{"compound": "trisodium antimonate", "space_group": "P-43n, #218", "system": "+1% biaxial strain in the (111) plane", "method": "DFT-PBEsol", "computed smallest direct gap [eV]": 2.244}
{"compound": "indium aluminum oxide (InAlO3)", "space_group": "P63/mmc, #194", "system": "at 6 GPa", "method": "DFT (LDA)", "computed smallest direct gap [eV]": 3.054}
{"compound": "cadmium zinc gallium oxide (CdZnGa4O8)", "space_group": "F-43m, #216", "system": "-2.4% uniaxial strain along [110]", "method": "HSE06@PBE", "computed smallest direct gap [eV]": 3.546}
{"compound": "germanium disulphide", "space_group": "I-42d, #122", "system": "+2% uniaxial strain along [110]", "method": "HSE06@PBE", "computed smallest direct gap [eV]": 3.604}